| Formula | Case | Method | Remark | Result |
|---|---|---|---|---|
| Si(111):Cl (one Cl per top Si atom) after 7.8 nm⁻² of the Cl is displaced by F | surface unit cell of 1.15 nm² | r2SCAN+rVV10 | from a provisional projection | mean ICOHP of the intact Si–Si back bonds before modification, for surface Si bonded to 1 F of the added atoms -5.52 eV; final-state average ICOHP of the unbroken back bonds to Si of surface Si atoms having 1 added F neighbors -5.70 eV |
| α-quartz SiO₂(0001) slab with 3.5 HBr adsorbed per nm² of its initially bare, Si–O–Si-bridged face | surface unit cell of 1.44 nm² | r2SCAN+rVV10 | a rebuilt layer, which a real surface needn't reach; from a provisional projection | initial-state average ICOHP of the back bonds to Si left unbroken, for surface O that gains 1 added H neighbours -9.07 eV; final-state average ICOHP of the unbroken back bonds to Si of surface O atoms having 1 added H neighbours -9.18 eV |